Relaxed structures from a DFT study of Ag at the (20-21)[1-210] symmetric tilt grain boundary in hcp Ru

They can include metastable forms and reference structures, such as a clean host or a free molecule. Learned potentials proposed many of the starting structures, and made any amorphous part.

A periodic cell (AgRu131), relaxed in r2SCAN with the first 18 atoms held:
132
Lattice="8.1123 0 0 -4.0562 8.8405 0 0 0 25.0707" pbc="T T T"
Ru 1.352 1.648 0
Ru 4.056 1.648 0
Ru 6.76 1.648 0
Ru -1.352 8.221 0
Ru 1.352 8.221 0
Ru 4.056 8.221 0
Ru -1.352 4.112 1.175
Ru 1.352 4.112 1.175
Ru 4.056 4.112 1.175
Ru -2.704 6.351 1.331
Ru 0 6.351 1.331
Ru 2.704 6.351 1.331
Ru -2.704 6.351 23.74
Ru 0 6.351 23.74
Ru 2.704 6.351 23.74
Ru -1.352 4.112 23.895
Ru 1.352 4.112 23.895
Ru 4.056 4.112 23.895
Ru 1.349 0.003 2.202
Ru 4.053 0.002 2.203
Ru 6.758 0.003 2.203
Ru 0 2.247 2.365
Ru 2.704 2.247 2.364
Ru 5.408 2.247 2.364
Ru -0.001 4.713 3.386
Ru 2.702 4.713 3.386
Ru 5.408 4.713 3.385
Ru -1.353 6.993 3.515
Ru 1.351 6.993 3.516
Ru 4.055 6.992 3.514
Ru -0.003 0.612 4.477
Ru 2.701 0.611 4.477
Ru 5.406 0.612 4.477
Ru 1.353 2.862 4.654
Ru 4.056 2.862 4.653
Ru 6.76 2.862 4.654
Ru 4.053 5.349 5.605
Ru -1.357 5.35 5.609
Ru 1.35 5.35 5.609
Ru -2.705 7.607 5.8
Ru 0.001 7.609 5.796
Ru 2.706 7.608 5.8
Ru 1.349 1.229 6.723
Ru 4.053 1.229 6.721
Ru 6.757 1.229 6.723
Ru 0.002 3.486 6.911
Ru 2.706 3.491 6.912
Ru 5.409 3.49 6.912
Ru -2.698 5.98 7.876
Ru -0.002 5.973 7.872
Ru 2.693 5.98 7.876
Ru -1.352 8.233 8.039
Ru 1.353 8.233 8.04
Ru 4.057 8.229 8.044
Ru -0.003 1.832 9.013
Ru 2.703 1.85 9.003
Ru 5.403 1.85 9.003
Ru -1.353 4.107 9.136
Ru 1.352 4.107 9.136
Ru 4.056 4.118 9.147
Ru -1.367 6.578 10.109
Ru 1.362 6.578 10.11
Ru 4.054 6.588 10.16
Ru 4.056 0.021 10.305
Ru -2.697 8.832 10.326
Ru 2.697 8.832 10.326
Ru 1.354 2.48 11.2
Ru 4.051 2.481 11.21
Ru 6.75 2.479 11.2
Ru -0.001 4.68 11.376
Ru 2.699 4.73 11.353
Ru 5.413 4.73 11.352
Ru -0.001 0.629 12.536
Ru 2.654 0.648 12.536
Ru 5.453 0.649 12.536
Ag -0.005 7.136 12.535
Ru -2.77 7.177 12.535
Ru 2.76 7.179 12.534
Ru -0.003 4.679 13.695
Ru 2.696 4.731 13.719
Ru 5.41 4.729 13.719
Ru 1.354 2.478 13.871
Ru 4.051 2.48 13.861
Ru 6.75 2.479 13.87
Ru -2.699 8.83 14.745
Ru 2.694 8.83 14.745
Ru 4.055 0.02 14.767
Ru 4.053 6.587 14.912
Ru -1.368 6.577 14.961
Ru 1.361 6.577 14.961
Ru -1.355 4.106 15.935
Ru 1.35 4.106 15.935
Ru 4.054 4.116 15.924
Ru -0.003 1.83 16.058
Ru 2.702 1.848 16.068
Ru 5.403 1.849 16.068
Ru -1.355 8.232 17.032
Ru 1.351 8.232 17.032
Ru 4.055 8.227 17.029
Ru -2.699 5.979 17.195
Ru -0.003 5.972 17.198
Ru 2.693 5.979 17.195
Ru -0.001 3.485 18.161
Ru 2.704 3.49 18.159
Ru 5.407 3.49 18.159
Ru 1.349 1.228 18.347
Ru 4.052 1.228 18.35
Ru 6.756 1.228 18.347
Ru -2.707 7.607 19.271
Ru -0.001 7.608 19.275
Ru 2.705 7.607 19.271
Ru -1.357 5.349 19.462
Ru 1.35 5.349 19.462
Ru 4.052 5.348 19.465
Ru 1.352 2.861 20.417
Ru 4.056 2.861 20.418
Ru 6.759 2.861 20.416
Ru -0.002 0.611 20.593
Ru 2.702 0.611 20.594
Ru 5.406 0.611 20.593
Ru -1.353 6.993 21.556
Ru 1.351 6.993 21.556
Ru 4.055 6.992 21.557
Ru -0.001 4.713 21.685
Ru 2.702 4.713 21.685
Ru 5.408 4.713 21.684
Ru -0.001 2.246 22.705
Ru 2.703 2.246 22.707
Ru 5.407 2.246 22.707
Ru 1.35 0.003 22.868
Ru 4.054 0.002 22.868
Ru 6.758 0.003 22.868

A periodic cell (AgRu131), relaxed in r2SCAN with the first 18 atoms held:
132
Lattice="8.1123 0 0 -4.0562 8.8405 0 0 0 25.0707" pbc="T T T"
Ru 1.352 1.648 0
Ru 4.056 1.648 0
Ru 6.76 1.648 0
Ru -1.352 8.221 0
Ru 1.352 8.221 0
Ru 4.056 8.221 0
Ru -1.352 4.112 1.175
Ru 1.352 4.112 1.175
Ru 4.056 4.112 1.175
Ru -2.704 6.351 1.331
Ru 0 6.351 1.331
Ru 2.704 6.351 1.331
Ru -2.704 6.351 23.74
Ru 0 6.351 23.74
Ru 2.704 6.351 23.74
Ru -1.352 4.112 23.895
Ru 1.352 4.112 23.895
Ru 4.056 4.112 23.895
Ru 1.349 0.005 2.202
Ru 4.052 0.006 2.204
Ru 6.759 0.006 2.204
Ru 0 2.249 2.364
Ru 2.704 2.25 2.364
Ru 5.408 2.249 2.365
Ru -0.002 4.717 3.385
Ru 2.704 4.718 3.385
Ru 5.407 4.715 3.384
Ru -1.353 6.998 3.515
Ru 1.352 6.998 3.517
Ru 4.056 6.998 3.515
Ru -0.004 0.619 4.476
Ru 2.702 0.619 4.476
Ru 5.405 0.62 4.474
Ru 1.352 2.87 4.655
Ru 4.057 2.867 4.66
Ru 6.758 2.867 4.66
Ru -1.355 5.359 5.61
Ru 1.348 5.359 5.61
Ru 4.051 5.36 5.61
Ru -2.704 7.619 5.799
Ru 0.001 7.624 5.799
Ru 2.704 7.624 5.799
Ru 1.348 1.241 6.733
Ru 4.04 1.246 6.737
Ru 6.768 1.246 6.737
Ru 0.002 3.502 6.908
Ru 2.703 3.502 6.908
Ru 5.409 3.504 6.91
Ru -2.707 5.982 7.87
Ru -0.004 5.992 7.86
Ru 2.702 5.992 7.861
Ru -1.352 8.229 8.049
Ru 1.352 8.232 8.044
Ru 4.057 8.23 8.049
Ru 5.404 1.849 9.014
Ru -0.025 1.852 8.971
Ru 2.723 1.853 8.971
Ru -1.347 4.131 9.145
Ru 4.048 4.131 9.145
Ru 1.35 4.179 9.144
Ru -1.363 6.61 10.149
Ru 4.061 6.61 10.149
Ru 1.349 6.618 10.153
Ru 4.049 0.013 10.327
Ru 6.765 0.013 10.328
Ru -2.704 8.808 10.338
Ru 4.085 2.494 11.214
Ru 6.72 2.494 11.214
Ag 1.347 2.521 11.282
Ru 5.407 4.748 11.337
Ru -0.039 4.81 11.334
Ru 2.74 4.81 11.334
Ru 5.407 0.603 12.543
Ru -2.708 7.185 12.538
Ru -0.045 0.573 12.556
Ru 2.747 0.574 12.556
Ru 0.003 7.179 12.555
Ru 2.693 7.179 12.556
Ru 0 4.701 13.707
Ru 2.702 4.7 13.707
Ru 5.407 4.7 13.706
Ru 1.347 2.456 13.93
Ru 4.054 2.459 13.879
Ru 6.756 2.46 13.878
Ru -2.705 8.799 14.749
Ru 0.001 8.808 14.755
Ru 2.702 8.808 14.755
Ru -1.353 6.563 14.906
Ru 1.352 6.564 14.91
Ru 4.054 6.562 14.906
Ru -1.354 4.112 15.928
Ru 1.351 4.115 15.94
Ru 4.056 4.112 15.928
Ru 0 1.829 16.062
Ru 2.7 1.829 16.062
Ru 5.407 1.825 16.066
Ru -1.351 8.21 17.023
Ru 1.351 8.207 17.029
Ru 4.053 8.21 17.023
Ru -2.707 5.96 17.201
Ru -0.005 5.957 17.204
Ru 2.703 5.958 17.203
Ru -0.001 3.472 18.159
Ru 2.706 3.472 18.159
Ru 5.409 3.472 18.159
Ru 1.349 1.213 18.344
Ru 4.054 1.213 18.349
Ru 6.757 1.213 18.349
Ru -2.704 7.598 19.273
Ru 0 7.597 19.273
Ru 2.705 7.597 19.273
Ru -1.355 5.34 19.459
Ru 1.349 5.339 19.457
Ru 4.053 5.339 19.459
Ru 1.352 2.853 20.413
Ru 4.056 2.852 20.416
Ru 6.76 2.852 20.416
Ru -0.001 0.604 20.593
Ru 2.702 0.603 20.593
Ru 5.407 0.603 20.593
Ru -1.353 6.987 21.555
Ru 1.351 6.986 21.555
Ru 4.055 6.987 21.555
Ru -0.002 4.707 21.684
Ru 2.704 4.707 21.684
Ru 5.407 4.708 21.684
Ru -0.001 2.243 22.707
Ru 2.703 2.243 22.707
Ru 5.407 2.243 22.707
Ru 1.35 -0.001 22.867
Ru 4.054 -0.001 22.867
Ru 6.758 -0.001 22.867

A periodic cell (AgRu131), relaxed in r2SCAN with the first 18 atoms held:
132
Lattice="8.1123 0 0 -4.0562 8.8405 0 0 0 25.0707" pbc="T T T"
Ru 1.352 1.648 0
Ru 4.056 1.648 0
Ru 6.76 1.648 0
Ru -1.352 8.221 0
Ru 1.352 8.221 0
Ru 4.056 8.221 0
Ru -1.352 4.112 1.175
Ru 1.352 4.112 1.175
Ru 4.056 4.112 1.175
Ru -2.704 6.351 1.331
Ru 0 6.351 1.331
Ru 2.704 6.351 1.331
Ru -2.704 6.351 23.74
Ru 0 6.351 23.74
Ru 2.704 6.351 23.74
Ru -1.352 4.112 23.895
Ru 1.352 4.112 23.895
Ru 4.056 4.112 23.895
Ru 1.349 0.004 2.204
Ru 4.053 0.004 2.203
Ru 6.757 0.003 2.203
Ru 0 2.248 2.363
Ru 2.704 2.248 2.365
Ru 5.408 2.248 2.365
Ru -0.001 4.716 3.386
Ru 2.702 4.717 3.387
Ru 5.407 4.717 3.387
Ru -1.355 6.996 3.516
Ru 1.353 6.996 3.516
Ru 4.056 6.994 3.512
Ru -0.003 0.611 4.476
Ru 2.701 0.616 4.478
Ru 5.404 0.616 4.478
Ru 1.352 2.866 4.654
Ru 4.056 2.864 4.658
Ru 6.759 2.866 4.654
Ru -1.355 5.357 5.612
Ru 1.348 5.357 5.611
Ru 4.053 5.354 5.613
Ru -2.7 7.622 5.811
Ru 0 7.618 5.8
Ru 2.7 7.621 5.811
Ru 1.346 1.241 6.72
Ru 4.052 1.23 6.731
Ru 6.758 1.242 6.72
Ru 0.001 3.49 6.916
Ru 2.7 3.495 6.907
Ru 5.412 3.495 6.907
Ru -2.706 5.972 7.87
Ru -0.004 5.988 7.879
Ru 2.699 5.972 7.869
Ru -1.373 8.228 8.02
Ru 1.373 8.229 8.02
Ru 4.056 8.224 8.052
Ru -0.004 1.867 9.006
Ru 2.682 1.902 8.994
Ru 5.424 1.903 8.993
Ru -1.355 4.127 9.146
Ru 1.352 4.128 9.146
Ru 4.054 4.122 9.14
Ru -1.377 6.525 10.18
Ru 1.373 6.524 10.18
Ru 4.053 6.563 10.175
Ru -2.762 8.825 10.318
Ag 0 8.803 10.312
Ru 2.761 8.825 10.318
Ru 1.345 2.472 11.202
Ru 4.05 2.505 11.211
Ru 6.755 2.472 11.202
Ru -0.002 4.712 11.382
Ru 2.709 4.708 11.382
Ru 5.399 4.709 11.381
Ru -0.002 0.604 12.539
Ru -2.708 7.176 12.535
Ru 2.699 7.176 12.533
Ru 2.678 0.606 12.55
Ru 5.431 0.608 12.551
Ru -0.006 7.142 12.6
Ru -0.001 4.704 13.74
Ru 2.7 4.716 13.729
Ru 5.41 4.715 13.728
Ru 1.352 2.47 13.87
Ru 4.053 2.469 13.869
Ru 6.754 2.47 13.872
Ru -2.702 8.825 14.744
Ru -0.001 8.825 14.744
Ru 2.7 8.825 14.743
Ru -1.351 6.581 14.919
Ru 1.346 6.581 14.919
Ru 4.054 6.584 14.913
Ru -1.355 4.113 15.935
Ru 1.352 4.112 15.935
Ru 4.055 4.111 15.928
Ru -0.002 1.832 16.06
Ru 2.702 1.832 16.062
Ru 5.406 1.833 16.061
Ru -1.355 8.216 17.024
Ru 1.352 8.216 17.024
Ru 4.055 8.215 17.024
Ru -2.709 5.966 17.204
Ru -0.002 5.966 17.203
Ru 2.704 5.966 17.204
Ru 0.001 3.478 18.159
Ru 2.706 3.478 18.161
Ru 5.408 3.478 18.161
Ru 1.349 1.221 18.344
Ru 4.053 1.22 18.345
Ru 6.757 1.22 18.344
Ru -2.703 7.604 19.271
Ru 0 7.603 19.272
Ru 2.703 7.604 19.272
Ru -1.355 5.344 19.458
Ru 1.349 5.344 19.459
Ru 4.053 5.345 19.459
Ru 1.352 2.857 20.415
Ru 4.056 2.857 20.415
Ru 6.76 2.857 20.415
Ru -0.002 0.607 20.591
Ru 2.703 0.607 20.592
Ru 5.407 0.608 20.592
Ru -1.354 6.99 21.554
Ru 1.351 6.99 21.554
Ru 4.055 6.99 21.555
Ru -0.001 4.71 21.684
Ru 2.704 4.71 21.685
Ru 5.407 4.709 21.685
Ru -0.001 2.245 22.706
Ru 2.703 2.244 22.706
Ru 5.407 2.244 22.706
Ru 1.35 0.001 22.867
Ru 4.054 0 22.867
Ru 6.758 0.001 22.868

A periodic cell (AgRu131), relaxed in r2SCAN with the first 18 atoms held:
132
Lattice="8.1123 0 0 -4.0562 8.8405 0 0 0 25.0707" pbc="T T T"
Ru 1.352 1.648 0
Ru 4.056 1.648 0
Ru 6.76 1.648 0
Ru -1.352 8.221 0
Ru 1.352 8.221 0
Ru 4.056 8.221 0
Ru -1.352 4.112 1.175
Ru 1.352 4.112 1.175
Ru 4.056 4.112 1.175
Ru -2.704 6.351 1.331
Ru 0 6.351 1.331
Ru 2.704 6.351 1.331
Ru -2.704 6.351 23.74
Ru 0 6.351 23.74
Ru 2.704 6.351 23.74
Ru -1.352 4.112 23.895
Ru 1.352 4.112 23.895
Ru 4.056 4.112 23.895
Ru 1.349 0.002 2.202
Ru 4.053 0.002 2.203
Ru 6.758 0.002 2.202
Ru 0 2.245 2.363
Ru 2.703 2.246 2.366
Ru 5.409 2.245 2.365
Ru -0.001 4.711 3.386
Ru 2.703 4.712 3.386
Ru 5.407 4.713 3.386
Ru -1.352 6.992 3.517
Ru 1.351 6.992 3.517
Ru 4.056 6.993 3.515
Ru -0.003 0.612 4.479
Ru 2.701 0.611 4.479
Ru 5.405 0.612 4.479
Ru 4.056 2.86 4.649
Ru 1.355 2.862 4.656
Ru 6.758 2.862 4.656
Ru -1.356 5.35 5.612
Ru 4.052 5.346 5.609
Ru 1.348 5.35 5.612
Ru -2.704 7.609 5.799
Ru 0 7.604 5.803
Ru 2.705 7.609 5.799
Ru 1.349 1.228 6.723
Ru 4.053 1.226 6.723
Ru 6.757 1.228 6.724
Ru 0.001 3.488 6.911
Ru 2.701 3.492 6.92
Ru 5.413 3.492 6.92
Ru -2.707 5.981 7.865
Ru -0.002 5.968 7.88
Ru 2.701 5.981 7.865
Ru -1.354 8.226 8.043
Ru 1.354 8.226 8.043
Ru 4.057 8.225 8.047
Ru -0.003 1.85 9.011
Ru 2.707 1.836 9.009
Ru 5.4 1.836 9.009
Ru -1.379 4.108 9.114
Ru 1.378 4.108 9.113
Ru 4.055 4.114 9.135
Ru -1.387 6.634 10.141
Ru 1.382 6.634 10.14
Ru 4.053 6.607 10.163
Ru -2.705 8.835 10.32
Ru 0 8.822 10.338
Ru 2.704 8.834 10.321
Ru 1.364 2.428 11.207
Ru 6.739 2.428 11.208
Ru 4.051 2.469 11.211
Ag -0.001 4.706 11.343
Ru 2.746 4.721 11.351
Ru 5.363 4.721 11.351
Ru -0.001 0.606 12.54
Ru 2.702 0.612 12.545
Ru 5.406 0.612 12.546
Ru -2.707 7.185 12.526
Ru 2.698 7.186 12.526
Ru -0.005 7.187 12.577
Ru 2.7 4.723 13.705
Ru 5.412 4.722 13.705
Ru 0 4.732 13.819
Ru 1.348 2.479 13.873
Ru 4.053 2.484 13.872
Ru 6.757 2.479 13.873
Ru -0.001 8.835 14.747
Ru 2.703 8.829 14.749
Ru -2.706 8.828 14.75
Ru -1.361 6.602 14.92
Ru 1.358 6.602 14.919
Ru 4.054 6.585 14.905
Ru -1.362 4.127 15.924
Ru 1.36 4.125 15.923
Ru 4.055 4.127 15.93
Ru -0.002 1.841 16.06
Ru 5.404 1.849 16.063
Ru 2.704 1.85 16.063
Ru -1.355 8.227 17.025
Ru 1.352 8.227 17.024
Ru 4.056 8.228 17.023
Ru -2.709 5.974 17.204
Ru -0.003 5.976 17.203
Ru 2.705 5.975 17.204
Ru 0 3.487 18.159
Ru 2.708 3.486 18.165
Ru 5.406 3.486 18.164
Ru 1.349 1.229 18.345
Ru 4.053 1.227 18.346
Ru 6.758 1.229 18.345
Ru -2.704 7.61 19.272
Ru 0 7.61 19.272
Ru 2.704 7.61 19.272
Ru -1.356 5.35 19.458
Ru 1.349 5.35 19.458
Ru 4.053 5.351 19.46
Ru 1.351 2.863 20.414
Ru 4.056 2.861 20.415
Ru 6.761 2.862 20.414
Ru -0.001 0.611 20.592
Ru 2.702 0.612 20.593
Ru 5.407 0.612 20.593
Ru -1.354 6.993 21.554
Ru 1.351 6.993 21.554
Ru 4.055 6.993 21.555
Ru -0.001 4.714 21.684
Ru 2.703 4.713 21.685
Ru 5.407 4.713 21.685
Ru -0.001 2.247 22.706
Ru 2.704 2.247 22.706
Ru 5.407 2.246 22.706
Ru 1.35 0.003 22.867
Ru 4.054 0.002 22.868
Ru 6.758 0.003 22.867

A periodic cell (AgRu131), relaxed in r2SCAN with the first 18 atoms held:
132
Lattice="8.1123 0 0 -4.0562 8.8405 0 0 0 25.0707" pbc="T T T"
Ru 1.352 1.648 0
Ru 4.056 1.648 0
Ru 6.76 1.648 0
Ru -1.352 8.221 0
Ru 1.352 8.221 0
Ru 4.056 8.221 0
Ru -1.352 4.112 1.175
Ru 1.352 4.112 1.175
Ru 4.056 4.112 1.175
Ru -2.704 6.351 1.331
Ru 0 6.351 1.331
Ru 2.704 6.351 1.331
Ru -2.704 6.351 23.74
Ru 0 6.351 23.74
Ru 2.704 6.351 23.74
Ru -1.352 4.112 23.895
Ru 1.352 4.112 23.895
Ru 4.056 4.112 23.895
Ru 1.349 0.003 2.201
Ru 4.053 0.003 2.203
Ru 6.758 0.004 2.203
Ru 0 2.248 2.365
Ru 2.704 2.247 2.364
Ru 5.408 2.247 2.364
Ru -0.003 4.713 3.385
Ru 2.704 4.713 3.385
Ru 5.407 4.712 3.383
Ru -1.354 6.991 3.519
Ru 1.351 6.993 3.513
Ru 4.057 6.99 3.518
Ru -0.003 0.613 4.476
Ru 2.701 0.613 4.476
Ru 5.405 0.612 4.475
Ru 1.352 2.864 4.656
Ru 4.057 2.866 4.656
Ru 6.76 2.865 4.657
Ru -1.347 5.359 5.62
Ru 1.348 5.352 5.616
Ru 4.043 5.359 5.62
Ru -2.704 7.614 5.799
Ru -0.001 7.614 5.796
Ru 2.705 7.614 5.796
Ru 1.349 1.222 6.731
Ru 4.05 1.235 6.718
Ru 6.76 1.235 6.718
Ru 0.002 3.48 6.913
Ru 2.704 3.48 6.914
Ru 5.409 3.491 6.916
Ru -0.015 5.968 7.844
Ru 2.712 5.968 7.844
Ru -2.708 5.974 7.879
Ru 1.353 8.269 8.015
Ru -1.347 8.226 8.053
Ru 4.051 8.227 8.053
Ru 0.002 1.845 9.005
Ru 2.695 1.847 9.004
Ru 5.405 1.848 9.009
Ru -1.355 4.126 9.14
Ru 4.056 4.127 9.14
Ru 1.35 4.082 9.15
Ru -1.405 6.584 10.176
Ag 1.348 6.614 10.192
Ru 4.102 6.585 10.176
Ru 1.352 0.003 10.326
Ru 4.03 0.06 10.31
Ru 6.783 0.059 10.309
Ru 1.347 2.481 11.204
Ru 4.051 2.486 11.215
Ru 6.754 2.486 11.216
Ru -0.034 4.674 11.387
Ru 2.733 4.674 11.387
Ru 5.406 4.705 11.374
Ru -0.01 0.609 12.54
Ru 2.71 0.609 12.541
Ru 5.405 0.596 12.535
Ru -2.709 7.185 12.522
Ru -0.017 7.181 12.613
Ru 2.71 7.181 12.613
Ru -0.003 4.713 13.725
Ru 2.705 4.713 13.725
Ru 5.407 4.72 13.723
Ru 1.348 2.478 13.866
Ru 4.055 2.475 13.871
Ru 6.754 2.475 13.871
Ru -2.706 8.833 14.746
Ru -0.002 8.834 14.758
Ru 2.705 8.834 14.758
Ru -1.35 6.589 14.914
Ru 1.35 6.58 14.908
Ru 4.05 6.588 14.913
Ru -1.355 4.121 15.932
Ru 1.351 4.117 15.935
Ru 4.055 4.12 15.933
Ru -0.001 1.841 16.062
Ru 2.702 1.841 16.062
Ru 5.406 1.834 16.061
Ru -1.354 8.22 17.024
Ru 1.351 8.217 17.025
Ru 4.056 8.22 17.024
Ru -2.707 5.968 17.209
Ru -0.005 5.97 17.207
Ru 2.704 5.97 17.207
Ru 0 3.482 18.16
Ru 2.705 3.482 18.16
Ru 5.409 3.48 18.16
Ru 1.349 1.223 18.345
Ru 4.052 1.224 18.346
Ru 6.757 1.224 18.345
Ru -2.704 7.608 19.275
Ru 0 7.606 19.273
Ru 2.704 7.607 19.273
Ru -1.355 5.348 19.458
Ru 1.349 5.347 19.459
Ru 4.052 5.348 19.458
Ru 1.352 2.859 20.414
Ru 4.056 2.859 20.414
Ru 6.76 2.859 20.415
Ru -0.002 0.61 20.593
Ru 2.703 0.61 20.593
Ru 5.407 0.609 20.592
Ru -1.353 6.991 21.555
Ru 1.351 6.991 21.555
Ru 4.055 6.991 21.555
Ru -0.001 4.711 21.685
Ru 2.704 4.711 21.684
Ru 5.407 4.711 21.685
Ru -0.001 2.246 22.706
Ru 2.703 2.246 22.706
Ru 5.407 2.245 22.706
Ru 1.35 0.002 22.867
Ru 4.054 0.002 22.868
Ru 6.758 0.002 22.868

A periodic cell (AgRu131), relaxed in r2SCAN with the first 18 atoms held:
132
Lattice="8.1123 0 0 -4.0562 8.8405 0 0 0 25.0707" pbc="T T T"
Ru 1.352 1.648 0
Ru 4.056 1.648 0
Ru 6.76 1.648 0
Ru -1.352 8.221 0
Ru 1.352 8.221 0
Ru 4.056 8.221 0
Ru -1.352 4.112 1.175
Ru 1.352 4.112 1.175
Ru 4.056 4.112 1.175
Ru -2.704 6.351 1.331
Ru 0 6.351 1.331
Ru 2.704 6.351 1.331
Ru -2.704 6.351 23.74
Ru 0 6.351 23.74
Ru 2.704 6.351 23.74
Ru -1.352 4.112 23.895
Ru 1.352 4.112 23.895
Ru 4.056 4.112 23.895
Ru 1.349 0.002 2.204
Ru 4.053 0.001 2.205
Ru 6.757 0.002 2.205
Ru -0.003 2.246 2.364
Ru 2.707 2.245 2.363
Ru 5.407 2.241 2.354
Ru -0.001 4.712 3.385
Ru 2.703 4.712 3.384
Ru 5.407 4.706 3.383
Ru -1.353 6.991 3.516
Ru 1.352 6.986 3.52
Ru 4.055 6.991 3.516
Ru -0.002 0.61 4.48
Ru 2.7 0.61 4.479
Ru 5.406 0.607 4.476
Ru 1.352 2.863 4.658
Ru 4.053 2.868 4.67
Ru 6.764 2.868 4.669
Ru 1.348 5.345 5.622
Ru -1.356 5.354 5.61
Ru 4.053 5.354 5.61
Ru -2.704 7.604 5.804
Ru -0.002 7.61 5.795
Ru 2.706 7.61 5.795
Ru 1.348 1.231 6.73
Ru 4.052 1.214 6.727
Ru 6.757 1.214 6.727
Ru -0.024 3.473 6.877
Ru 2.731 3.473 6.878
Ru 5.409 3.471 6.921
Ru -2.707 5.988 7.87
Ru -0.027 6.015 7.852
Ru 2.725 6.015 7.853
Ru -1.355 8.22 8.051
Ru 1.352 8.212 8.065
Ru 4.06 8.22 8.051
Ru -0.025 1.774 9.028
Ru 2.723 1.774 9.028
Ru 5.405 1.829 9.018
Ru -1.403 4.118 9.139
Ag 1.351 4.11 9.113
Ru 4.106 4.117 9.139
Ru -1.344 6.568 10.178
Ru 1.349 6.631 10.193
Ru 4.044 6.568 10.178
Ru -2.706 8.822 10.34
Ru -0.002 8.827 10.345
Ru 2.705 8.827 10.343
Ru 1.347 2.467 11.223
Ru 4.053 2.474 11.205
Ru 6.753 2.475 11.204
Ru 0.009 4.69 11.395
Ru 2.694 4.69 11.393
Ru 5.406 4.719 11.37
Ru 0.005 0.617 12.548
Ru 2.696 0.618 12.548
Ru 5.407 0.618 12.546
Ru -2.709 7.187 12.545
Ru -0.008 7.201 12.536
Ru 2.703 7.2 12.535
Ru -0.01 4.748 13.722
Ru 2.712 4.749 13.721
Ru 5.408 4.737 13.723
Ru 1.349 2.496 13.872
Ru 4.051 2.494 13.867
Ru 6.758 2.494 13.867
Ru 4.056 0.004 14.748
Ru 6.759 0.004 14.749
Ru 1.351 0.003 14.751
Ru -1.357 6.604 14.918
Ru 1.35 6.604 14.913
Ru 4.058 6.604 14.918
Ru -1.352 4.129 15.929
Ru 1.351 4.13 15.92
Ru 4.053 4.129 15.929
Ru -0.003 1.851 16.063
Ru 2.703 1.852 16.063
Ru 5.406 1.853 16.058
Ru -1.352 8.233 17.028
Ru 1.351 8.233 17.024
Ru 4.054 8.233 17.028
Ru -2.706 5.982 17.201
Ru -0.001 5.982 17.2
Ru 2.701 5.982 17.2
Ru 0 3.493 18.158
Ru 2.705 3.493 18.158
Ru 5.409 3.494 18.158
Ru 1.349 1.235 18.345
Ru 4.053 1.234 18.344
Ru 6.758 1.234 18.344
Ru -2.704 7.616 19.27
Ru 0 7.616 19.271
Ru 2.705 7.615 19.271
Ru -1.355 5.356 19.457
Ru 1.349 5.355 19.457
Ru 4.053 5.356 19.457
Ru 1.352 2.866 20.413
Ru 4.056 2.867 20.413
Ru 6.761 2.867 20.413
Ru -0.002 0.616 20.592
Ru 2.703 0.616 20.592
Ru 5.407 0.616 20.592
Ru -1.353 6.996 21.555
Ru 1.351 6.996 21.555
Ru 4.055 6.996 21.555
Ru -0.001 4.716 21.684
Ru 2.703 4.716 21.684
Ru 5.407 4.716 21.684
Ru -0.001 2.248 22.705
Ru 2.703 2.248 22.704
Ru 5.407 2.248 22.704
Ru 1.35 0.004 22.868
Ru 4.054 0.004 22.868
Ru 6.758 0.005 22.868
